Computed values

At the r²SCAN+D3(BJ) level, Hf2N2AtBr (C2/c) shows an average distance d_avg from At to the 2 nearest atoms of 3.028 Å and an average distance d_avg from Br to the 2 nearest atoms of 2.737 Å.